ordered Mg₀.₂Zn₀.₈Se [P3m1] was studied in r2SCAN meta-GGA (remark: signs depend on the cell's orientation), where its r33 equals 1.91 pm/V, its r13 equals -1.05 pm/V, its r51 equals -0.91 pm/V and its r22 equals 0.46 pm/V.
Within r2SCAN meta-GGA, ordered Cd₀.₅Zn₀.₅S [Cm] (remark: signs depend on the cell's orientation) is found to have a r11 of -2.65 pm/V, a r42 of 2.33 pm/V, a r23 of 2.05 pm/V, a r31 of 1.63 pm/V, a r53 of 1.55 pm/V and a r33 of -1.37 pm/V.
Cd₂ZnTe₃ [Cc] was studied in r²SCAN and r²SCAN+rVV10 (remark: signs depend on the cell's orientation), where its r33 equals -5.63 pm/V, its r11 equals 4.03 pm/V, its r21 equals -3.99 pm/V, its r62 equals -3.98 pm/V, its r23 equals 2.86 pm/V and its r42 equals 2.84 pm/V.
ordered GeSe₁.₅S₀.₅ [Cm] was studied in r²SCAN and r²SCAN+rVV10 (remark: signs depend on the cell's orientation), where its r33 equals -1.11 pm/V, its r11 equals 0.83 pm/V, its r42 equals 0.16 pm/V, its r31 equals -0.16 pm/V, its r23 equals 0.12 pm/V and its r51 equals -0.12 pm/V.
Within r²SCAN and r²SCAN+rVV10, ordered In₀.₅Al₀.₅Sb [P4̄m2] (remark: signs depend on the cell's orientation) is found to have a r51 of 3.32 pm/V and a r13 of 2.88 pm/V.
Within r2SCAN meta-GGA, Ca5(BO3)3F [Cm] (remark: signs depend on the cell's orientation) is found to have a r62 of -0.42 pm/V, a r21 of -0.29 pm/V, a r23 of -0.22 pm/V and a r53 of -0.10 pm/V.
Zn₂Si₂As₃P [C2] was studied in r2SCAN meta-GGA (remark: signs depend on the cell's orientation), where its r61 equals -1.95 pm/V, its r12 equals -1.90 pm/V, its r43 equals 1.79 pm/V, its r32 equals 1.75 pm/V, its r41 equals 1.60 pm/V and its r63 equals 1.54 pm/V.
Within r2SCAN meta-GGA, KBe2(BO3)F2 [R32] (remark: signs depend on the cell's orientation) is found to have a r11 of 0.50 pm/V and a r41 of -0.13 pm/V.
Mg₂ZnTe₃ [Cc] was studied in r²SCAN and r²SCAN+rVV10 (remark: signs depend on the cell's orientation), where its r51 equals -1.25 pm/V, its r13 equals -1.22 pm/V, its r31 equals 0.03 pm/V and its r53 equals 0.01 pm/V.
Within r2SCAN meta-GGA, CaY4S7 [Cm] (remark: signs depend on the cell's orientation) is found to have a r21 of 0.93 pm/V, a r31 of 0.55 pm/V, a r62 of 0.34 pm/V and a r42 of 0.15 pm/V.
SrAs₂O₄ [C2] was studied in r²SCAN and r²SCAN+rVV10 (remark: signs depend on the cell's orientation), where its r41 equals 0.06 pm/V and its r63 equals 0.02 pm/V.
Within r2SCAN meta-GGA, Cu₂GaAlSe₂S₂ [C2] (remark: signs depend on the cell's orientation) is found to have a r52 of 0.26 pm/V and a r63 of 0.20 pm/V.
Within r2SCAN meta-GGA, KYSiS4 [P21] (remark: signs depend on the cell's orientation) is found to have a r63 of -0.24 pm/V and a r41 of 0.01 pm/V.
Nowotny–Juza LiMgAs was studied in r2SCAN meta-GGA (remark: signs depend on the cell's orientation), where its r41 equals 1.80 pm/V.
Within r2SCAN meta-GGA, LaGeSbO₆ [P312] (remark: signs depend on the cell's orientation) is found to have a r22 of 0.48 pm/V and a r41 of -0.16 pm/V.
Within r2SCAN meta-GGA, Na₂MgSiO₄ [Pc] (remark: signs depend on the cell's orientation) is found to have a r11 of -1.22 pm/V, a r31 of 0.79 pm/V, a r53 of 0.54 pm/V, a r62 of 0.52 pm/V, a r21 of 0.46 pm/V and a r23 of -0.11 pm/V.